Bi$_{2}$MgSnO$_{6}$ in R3
functional: r²SCAN
mass per unit volume: 8.19 g/cm3
energy relative to competing phases: 31 meV atom⁻¹
E$_{coh}$: 4.42 eV per atom

Ba$_{2}$OBr$_{2}$ in Ibam
functional: HSE06
computed minimum direct energy gap: 4.78 eV
computed fundamental gap including spin–orbit effects: 4.61 eV
mass per unit volume: 4.67 g/cm3
energy relative to competing phases: -36 meV atom⁻¹

ZnCdGe$_{2}$P$_{4}$ (100) in I$\bar{4}$
functional: the study of adsorption in HSE06+D4 (starting from r2SCAN's structures)
CO adsorption energy (HSE06+D4): -0.37 eV

BaPd3Cu2 in P6/mmm, (11-21) surface
functional: r2SCAN+rVV10
surface energy per unit area: 1.49 J/m^2

Ca3N2 in R-3c, neutral N vacancy, N-rich
functional: r²SCAN
ΔE$_{f}$: 2.44 eV

Fe$_{3}$Zr$_{2}$Ge (0001) in P6$_{3}$/mmc
functional: r²SCAN
E$_{ads}$ of COOH (r2SCAN): -2.26 eV

NbZrP (112) in Pnma
functional: r²SCAN
work function Φ: 3.80 eV

rock-salt rhodium monohydride
functional: r²SCAN
net magnetic moment μ: 0.36 μB/atom